Calculated properties

r2SCAN run on monoclinic HfO2, V_O-La_Hf associate, O sublattice position coordinated by 3 Hf atoms, mean separation 2.08 Å, total spin magnetization 0 μB (charge state -1), 1 μB (charge state -2) (remark: one charge would lose its carrier to a band; from an extrapolated curve; such values missed their lab check) finished: relaxation energy (charge -2, from the geometry of charge -1) = 0.66 eV, Huang Rhys factor (charge -2, from the geometry of charge -1) = 16
HSE06 run on α-quartz SiO2 (space group P3_221), V_Si center, total magnetization (μB): 0 for q = 0, 1 for q = -1, metastable minimum for q = 0 (remark: may be a broken-symmetry spin state; one charge is never the lowest (negative U); such values missed their lab check) finished: relaxation energy (charge 0, from the geometry of charge -1) = 1.94 eV, relaxation energy (charge -1, from the geometry of charge 0) = 1.53 eV
HISS run on InGaZnO4 (space group P2/m), P_O center, ordered cation arrangement, at the O site with 2 Ga and 2 Zn nearest neighbours, mean distance 2.03 Å, net magnetization 1 μB in charge state 0 and 0 μB in charge state -1, metastable structure in charge state -1 (remark: one charge is never the lowest (negative U); such values missed their lab check) finished: relaxation energy (charge 0, from the geometry of charge -1) = 1.14 eV, Huang Rhys factor (charge 0, from the geometry of charge -1) = 51, effective phonon energy (charge 0, along the 0/-1 configuration coordinate) = 19 meV, relaxation energy (charge -1, from the geometry of charge 0) = 1.07 eV, Huang Rhys factor (charge -1, from the geometry of charge 0) = 50, effective phonon energy (charge -1, along the 0/-1 configuration coordinate) = 18 meV
r2SCAN run on β-Si3N4, C_i center, total magnetization (μB): 1 for q = +1, 2 for q = 0, metastable minimum for q = 0 (remark: such values missed their lab check) finished: relaxation energy (charge +1, from the geometry of charge 0) = 1.22 eV, Huang Rhys factor (charge +1, from the geometry of charge 0) = 16, effective phonon energy (charge +1, along the +1/0 configuration coordinate) = 72 meV, effective phonon energy (charge 0, along the +1/0 configuration coordinate) = 46 meV, emission width at 0 K (hole capture at charge 0) = 0.44 eV
r2SCAN run on diamond cubic Si (space group Fd-3m), Mn on Si's site, net spin 2 μB at charge +1 and 3 μB at charge 0 (remark: may be a broken-symmetry spin state; such values missed their lab check) finished: relaxation energy (charge +1, from the geometry of charge 0) = 0.08 eV, Huang Rhys factor (charge +1, from the geometry of charge 0) = 4.2, effective phonon energy (charge +1, along the +1/0 configuration coordinate) = 19 meV, relaxation energy (charge 0, from the geometry of charge +1) = 0.05 eV, Huang Rhys factor (charge 0, from the geometry of charge +1) = 2.7, effective phonon energy (charge 0, along the +1/0 configuration coordinate) = 17 meV
DD-r2SCAN run on wurtzite GaN, Rh_Ga center, spin-polarized, total moment 2 μB at charge state 0 and 3 μB at charge state -1 (remark: such values missed their lab check) finished: relaxation energy (charge 0, from the geometry of charge -1) = 0.64 eV, Huang Rhys factor (charge 0, from the geometry of charge -1) = 12, effective phonon energy (charge 0, along the 0/-1 configuration coordinate) = 46 meV, relaxation energy (charge -1, from the geometry of charge 0) = 0.67 eV, Huang Rhys factor (charge -1, from the geometry of charge 0) = 13, effective phonon energy (charge -1, along the 0/-1 configuration coordinate) = 45 meV
DD-r2SCAN run on w-AlN, N_Al center, total magnetization (μB): 1 for q = -3, 0 for q = -4, metastable minimum for q = -3 (remark: an unsure charge correction; such values missed their lab check) finished: relaxation energy (charge -3, from the geometry of charge -4) = 1.68 eV, relaxation energy (charge -4, from the geometry of charge -3) = 1.26 eV
r2SCAN run on α-Al2O3 (space group R-3c), Se on O's site, net spin 1 μB at charge +3 and 0 μB at charge +2, in a metastable form at charge +3 and +2 (remark: one charge is never the lowest (negative U); such values missed their lab check) finished: relaxation energy (charge +3, from the geometry of charge +2) = 1.72 eV, relaxation energy (charge +2, from the geometry of charge +3) = 2.27 eV
HISS run on 4H-SiC (space group P6_3mc), Co_Si center, at the h site of Si, total magnetic moment 0 μ_B for q = +1 and 1 μ_B for q = 0 (remark: such values missed their lab check) finished: relaxation energy (charge +1, from the geometry of charge 0) = 0.32 eV, Huang Rhys factor (charge +1, from the geometry of charge 0) = 5.0, effective phonon energy (charge +1, along the +1/0 configuration coordinate) = 54 meV, relaxation energy (charge 0, from the geometry of charge +1) = 0.33 eV, Huang Rhys factor (charge 0, from the geometry of charge +1) = 5.0, effective phonon energy (charge 0, along the +1/0 configuration coordinate) = 57 meV